1. gaseous MgH(NMe2), name: (dimethylamido)hydridomagnesium: binary-encounter-Bethe (BEB) theory on Hartree-Fock orbitals with an ωB97M-V threshold (remark: not checked against measurements) total electron-impact ionization cross section at 8 eV 0.107 Å², total electron-impact ionization cross section at 10 eV 0.579 Å², total electron-impact ionization cross section at 12 eV 1.23 Å², total electron-impact ionization cross section at 15 eV 2.61 Å², total electron-impact ionization cross section at 20 eV 5.21 Å², total electron-impact ionization cross section at 30 eV 8.68 Å²
2. gaseous CoCp, name: (cyclopentadienyl)cobalt: binary-encounter-Bethe (BEB) theory on Hartree-Fock orbitals with an ωB97M-V threshold (remark: not checked against measurements; Hartree-Fock's electronic state may differ from DFT's) total electron-impact ionization cross section at 8 eV 0.205 Å², total electron-impact ionization cross section at 10 eV 0.950 Å², total electron-impact ionization cross section at 12 eV 1.74 Å², total electron-impact ionization cross section at 15 eV 3.07 Å², total electron-impact ionization cross section at 20 eV 5.74 Å², total electron-impact ionization cross section at 30 eV 9.81 Å²
3. gaseous TaClBr, name: bromochlorotantalum: binary-encounter-Bethe (BEB) theory on Hartree-Fock orbitals with an ωB97M-V threshold (remark: not checked against measurements; Hartree-Fock's electronic state may differ from DFT's; a ground state's spin is unsure) total electron-impact ionization cross section at 8 eV 0.000511 Å², total electron-impact ionization cross section at 10 eV 0.680 Å², total electron-impact ionization cross section at 12 eV 1.37 Å², total electron-impact ionization cross section at 15 eV 3.42 Å², total electron-impact ionization cross section at 20 eV 6.67 Å², total electron-impact ionization cross section at 30 eV 10.3 Å²
4. gaseous HfBr(NMe2), name: bromo(dimethylamido)hafnium: binary-encounter-Bethe (BEB) theory on Hartree-Fock orbitals with an ωB97M-V threshold (remark: not checked against measurements; Hartree-Fock's electronic state may differ from DFT's; the spin-orbit correction may lower a closed shell slightly too much) total electron-impact ionization cross section at 8 eV 0.508 Å², total electron-impact ionization cross section at 10 eV 1.40 Å², total electron-impact ionization cross section at 12 eV 2.53 Å², total electron-impact ionization cross section at 15 eV 4.80 Å², total electron-impact ionization cross section at 20 eV 8.46 Å², total electron-impact ionization cross section at 30 eV 13.1 Å²
5. gaseous LaMe2, name: dimethyllanthanum: binary-encounter-Bethe (BEB) theory on Hartree-Fock orbitals with an ωB97M-V threshold (remark: not checked against measurements; Hartree-Fock's electronic state may differ from DFT's) total electron-impact ionization cross section at 8 eV 1.72 Å², total electron-impact ionization cross section at 10 eV 2.84 Å², total electron-impact ionization cross section at 12 eV 4.12 Å², total electron-impact ionization cross section at 15 eV 5.88 Å², total electron-impact ionization cross section at 20 eV 8.62 Å², total electron-impact ionization cross section at 30 eV 11.6 Å²
6. gaseous Fe(allyl), name: (allyl)iron: binary-encounter-Bethe (BEB) theory on Hartree-Fock orbitals with an ωB97M-V threshold (remark: not checked against measurements; Hartree-Fock's electronic state may differ from DFT's; a ground state's spin is unsure) total electron-impact ionization cross section at 8 eV 0.490 Å², total electron-impact ionization cross section at 10 eV 1.43 Å², total electron-impact ionization cross section at 12 eV 2.26 Å², total electron-impact ionization cross section at 15 eV 3.42 Å², total electron-impact ionization cross section at 20 eV 5.52 Å², total electron-impact ionization cross section at 30 eV 8.48 Å²
7. gaseous SiH(NMe2)3, name: tris(dimethylamino)silane (3DMAS): binary-encounter-Bethe (BEB) theory on Hartree-Fock orbitals with an ωB97M-V threshold (remark: not checked against measurements) total electron-impact ionization cross section at 8 eV 0.0383 Å², total electron-impact ionization cross section at 10 eV 0.508 Å², total electron-impact ionization cross section at 12 eV 1.37 Å², total electron-impact ionization cross section at 15 eV 3.25 Å², total electron-impact ionization cross section at 20 eV 8.68 Å², total electron-impact ionization cross section at 30 eV 17.2 Å²
8. gaseous Fe(NO), name: nitrosyliron: binary-encounter-Bethe (BEB) theory on Hartree-Fock orbitals with an ωB97M-V threshold (remark: not checked against measurements; its ionization threshold is unsure; Hartree-Fock's electronic state may differ from DFT's; a ground state's spin is unsure; spin-contaminated) total electron-impact ionization cross section at 8 eV 0.190 Å², total electron-impact ionization cross section at 10 eV 0.636 Å², total electron-impact ionization cross section at 12 eV 1.14 Å², total electron-impact ionization cross section at 15 eV 1.86 Å², total electron-impact ionization cross section at 20 eV 2.94 Å², total electron-impact ionization cross section at 30 eV 4.60 Å²
9. gaseous InMe(iBu), name: isobutyl(methyl)indium: binary-encounter-Bethe (BEB) theory on Hartree-Fock orbitals with an ωB97M-V threshold (remark: not checked against measurements) total electron-impact ionization cross section at 8 eV 0.351 Å², total electron-impact ionization cross section at 10 eV 0.906 Å², total electron-impact ionization cross section at 12 eV 1.58 Å², total electron-impact ionization cross section at 15 eV 3.25 Å², total electron-impact ionization cross section at 20 eV 7.19 Å², total electron-impact ionization cross section at 30 eV 12.7 Å²
10. gaseous WCp(CO)2, name: dicarbonyl(cyclopentadienyl)tungsten: binary-encounter-Bethe (BEB) theory on Hartree-Fock orbitals with an ωB97M-V threshold (remark: not checked against measurements; Hartree-Fock's electronic state may differ from DFT's; a ground state's spin is unsure) total electron-impact ionization cross section at 8 eV 0.142 Å², total electron-impact ionization cross section at 10 eV 0.767 Å², total electron-impact ionization cross section at 12 eV 2.04 Å², total electron-impact ionization cross section at 15 eV 3.84 Å², total electron-impact ionization cross section at 20 eV 7.57 Å², total electron-impact ionization cross section at 30 eV 13.8 Å²
11. gaseous YI, name: yttrium monoiodide: binary-encounter-Bethe (BEB) theory on Hartree-Fock orbitals with an ωB97M-V threshold (remark: not checked against measurements; Hartree-Fock's electronic state may differ from DFT's) total electron-impact ionization cross section at 8 eV 1.12 Å², total electron-impact ionization cross section at 10 eV 2.39 Å², total electron-impact ionization cross section at 12 eV 4.12 Å², total electron-impact ionization cross section at 15 eV 6.56 Å², total electron-impact ionization cross section at 20 eV 9.13 Å², total electron-impact ionization cross section at 30 eV 11.3 Å²
12. gaseous SiMe2(SiH3), name: dimethyl(silyl)silicon: binary-encounter-Bethe (BEB) theory on Hartree-Fock orbitals with an ωB97M-V threshold (remark: not checked against measurements) total electron-impact ionization cross section at 8 eV 0.174 Å², total electron-impact ionization cross section at 10 eV 0.613 Å², total electron-impact ionization cross section at 12 eV 1.16 Å², total electron-impact ionization cross section at 15 eV 2.67 Å², total electron-impact ionization cross section at 20 eV 6.07 Å², total electron-impact ionization cross section at 30 eV 10.6 Å²
13. gaseous W(NtBu)2, name: bis(tert-butylimido)tungsten: binary-encounter-Bethe (BEB) theory on Hartree-Fock orbitals with an ωB97M-V threshold (remark: not checked against measurements; Hartree-Fock's electronic state may differ from DFT's; spin-contaminated) total electron-impact ionization cross section at 8 eV 0.447 Å², total electron-impact ionization cross section at 10 eV 1.16 Å², total electron-impact ionization cross section at 12 eV 2.29 Å², total electron-impact ionization cross section at 15 eV 4.94 Å², total electron-impact ionization cross section at 20 eV 11.5 Å², total electron-impact ionization cross section at 30 eV 21.0 Å²
14. gaseous Hf(OiPr), name: isopropoxohafnium: binary-encounter-Bethe (BEB) theory on Hartree-Fock orbitals with an ωB97M-V threshold (remark: not checked against measurements; its ionization threshold is unsure; Hartree-Fock's electronic state may differ from DFT's) total electron-impact ionization cross section at 8 eV 1.06 Å², total electron-impact ionization cross section at 10 eV 2.47 Å², total electron-impact ionization cross section at 12 eV 3.58 Å², total electron-impact ionization cross section at 15 eV 5.22 Å², total electron-impact ionization cross section at 20 eV 8.20 Å², total electron-impact ionization cross section at 30 eV 12.1 Å²
15. gaseous TaH2, name: tantalum dihydride: binary-encounter-Bethe (BEB) theory on Hartree-Fock orbitals with an ωB97M-V threshold (remark: not checked against measurements; Hartree-Fock's electronic state may differ from DFT's; a ground state's spin is unsure) total electron-impact ionization cross section at 8 eV 0.0790 Å², total electron-impact ionization cross section at 10 eV 0.596 Å², total electron-impact ionization cross section at 12 eV 1.35 Å², total electron-impact ionization cross section at 15 eV 2.79 Å², total electron-impact ionization cross section at 20 eV 4.59 Å², total electron-impact ionization cross section at 30 eV 6.38 Å²
16. gaseous Hf(OMe)3, name: trimethoxohafnium: binary-encounter-Bethe (BEB) theory on Hartree-Fock orbitals with an ωB97M-V threshold (remark: not checked against measurements; Hartree-Fock's electronic state may differ from DFT's) total electron-impact ionization cross section at 8 eV 0.466 Å², total electron-impact ionization cross section at 10 eV 0.930 Å², total electron-impact ionization cross section at 12 eV 1.34 Å², total electron-impact ionization cross section at 15 eV 2.93 Å², total electron-impact ionization cross section at 20 eV 6.15 Å², total electron-impact ionization cross section at 30 eV 11.3 Å²
17. gaseous 4-FC6H4NH2, name: 4-fluoroaniline: binary-encounter-Bethe (BEB) theory on Hartree-Fock orbitals with an ωB97M-V threshold (remark: not checked against measurements) total electron-impact ionization cross section at 8 eV 0.00483 Å², total electron-impact ionization cross section at 10 eV 0.487 Å², total electron-impact ionization cross section at 12 eV 1.20 Å², total electron-impact ionization cross section at 15 eV 2.39 Å², total electron-impact ionization cross section at 20 eV 4.97 Å², total electron-impact ionization cross section at 30 eV 9.49 Å²
18. gaseous HfCp2(NH2)2, name: diamidobis(cyclopentadienyl)hafnium: binary-encounter-Bethe (BEB) theory on Hartree-Fock orbitals with an ωB97M-V threshold (remark: not checked against measurements; Hartree-Fock's electronic state may differ from DFT's) total electron-impact ionization cross section at 8 eV 0.0913 Å², total electron-impact ionization cross section at 10 eV 1.02 Å², total electron-impact ionization cross section at 12 eV 2.95 Å², total electron-impact ionization cross section at 15 eV 5.91 Å², total electron-impact ionization cross section at 20 eV 12.2 Å², total electron-impact ionization cross section at 30 eV 21.6 Å²
19. gaseous NiCp2, name: bis(cyclopentadienyl)nickel: binary-encounter-Bethe (BEB) theory on Hartree-Fock orbitals with an ωB97M-V threshold (remark: not checked against measurements; its ionization threshold is unsure; Hartree-Fock's electronic state may differ from DFT's) total electron-impact ionization cross section at 8 eV 0.266 Å², total electron-impact ionization cross section at 10 eV 1.16 Å², total electron-impact ionization cross section at 12 eV 2.59 Å², total electron-impact ionization cross section at 15 eV 4.63 Å², total electron-impact ionization cross section at 20 eV 9.24 Å², total electron-impact ionization cross section at 30 eV 16.4 Å²
20. gaseous GaMe(nPr), name: methyl(propyl)gallium: binary-encounter-Bethe (BEB) theory on Hartree-Fock orbitals with an ωB97M-V threshold (remark: not checked against measurements) total electron-impact ionization cross section at 8 eV 0.242 Å², total electron-impact ionization cross section at 10 eV 0.660 Å², total electron-impact ionization cross section at 12 eV 1.22 Å², total electron-impact ionization cross section at 15 eV 2.48 Å², total electron-impact ionization cross section at 20 eV 5.74 Å², total electron-impact ionization cross section at 30 eV 10.3 Å²
21. gaseous HfCp2, name: bis(cyclopentadienyl)hafnium: binary-encounter-Bethe (BEB) theory on Hartree-Fock orbitals with an ωB97M-V threshold (remark: not checked against measurements; Hartree-Fock's electronic state may differ from DFT's; a ground state's spin is unsure) total electron-impact ionization cross section at 8 eV 1.38 Å², total electron-impact ionization cross section at 10 eV 2.92 Å², total electron-impact ionization cross section at 12 eV 5.05 Å², total electron-impact ionization cross section at 15 eV 7.83 Å², total electron-impact ionization cross section at 20 eV 13.2 Å², total electron-impact ionization cross section at 30 eV 20.8 Å²
22. gaseous GeHMe2, name: hydridodimethylgermanium: binary-encounter-Bethe (BEB) theory on Hartree-Fock orbitals with an ωB97M-V threshold (remark: not checked against measurements) total electron-impact ionization cross section at 8 eV 0.0706 Å², total electron-impact ionization cross section at 10 eV 0.455 Å², total electron-impact ionization cross section at 12 eV 0.876 Å², total electron-impact ionization cross section at 15 eV 1.92 Å², total electron-impact ionization cross section at 20 eV 4.31 Å², total electron-impact ionization cross section at 30 eV 7.53 Å²
23. gaseous RuCpEt(CO), name: carbonyl(cyclopentadienyl)(ethyl)ruthenium: binary-encounter-Bethe (BEB) theory on Hartree-Fock orbitals with an ωB97M-V threshold (remark: not checked against measurements; Hartree-Fock's electronic state may differ from DFT's) total electron-impact ionization cross section at 8 eV 0.107 Å², total electron-impact ionization cross section at 10 eV 0.689 Å², total electron-impact ionization cross section at 12 eV 1.91 Å², total electron-impact ionization cross section at 15 eV 3.99 Å², total electron-impact ionization cross section at 20 eV 8.63 Å², total electron-impact ionization cross section at 30 eV 16.0 Å²
24. gaseous TiMe3, name: trimethyltitanium: binary-encounter-Bethe (BEB) theory on Hartree-Fock orbitals with an ωB97M-V threshold (remark: not checked against measurements; Hartree-Fock's electronic state may differ from DFT's) total electron-impact ionization cross section at 8 eV 0.0604 Å², total electron-impact ionization cross section at 10 eV 0.283 Å², total electron-impact ionization cross section at 12 eV 0.903 Å², total electron-impact ionization cross section at 15 eV 2.26 Å², total electron-impact ionization cross section at 20 eV 5.49 Å², total electron-impact ionization cross section at 30 eV 9.66 Å²